{"formula": "CaAg4Sn12", "sg": "Im-3, No. 204", "xc": "DFT (r2SCAN)", "average Bader charge of Ca [e]": 1.45, "average Bader charge of Ag [e]": -0.57, "average Bader charge of Sn [e]": 0.07}
{"formula": "Co2GeTa4Se12", "sg": "C2/m", "xc": "r²SCAN+rVV10", "average Bader charge of Co [e]": 0.23, "average Bader charge of Ge [e]": 0.55, "average Bader charge of Ta [e]": 1.74, "average Bader charge of Se [e]": -0.66}
{"formula": "Nb5Si3", "sg": "I4/mcm", "xc": "DFT (r2SCAN)", "average Bader charge of Nb [e]": 0.76, "average Bader charge of Si [e]": -1.26}
{"formula": "Ba2Au7Sb", "sg": "P-4m2", "xc": "DFT (r2SCAN)", "average Bader charge of Ba [e]": 1.42, "average Bader charge of Au [e]": -0.44, "average Bader charge of Sb [e]": 0.22}
{"formula": "Ce3Ru4Al12", "sg": "P6_3/mmc, No. 194", "xc": "DFT (r2SCAN)", "average Bader charge of Ce [e]": 1.20, "average Bader charge of Ru [e]": -4.21, "average Bader charge of Al [e]": 1.10}
{"formula": "Cu2HfSeS2", "sg": "C2/m, No. 12", "xc": "DFT (r2SCAN)", "average Bader charge of Cu [e]": 0.40, "average Bader charge of Hf [e]": 2.11, "average Bader charge of Se [e]": -0.74, "average Bader charge of S [e]": -1.08}
{"formula": "CoGeON", "sg": "P4/mmm, No. 123", "xc": "DFT (r2SCAN)", "average Bader charge of Co [e]": 1.12, "average Bader charge of Ge [e]": 1.71, "average Bader charge of O [e]": -1.31, "average Bader charge of N [e]": -1.52}
{"formula": "orthorhombic perovskite CaVO3", "xc": "r²SCAN+U", "average Bader charge of Ca [e]": 1.61, "average Bader charge of V [e]": 2.21, "average Bader charge of O [e]": -1.27}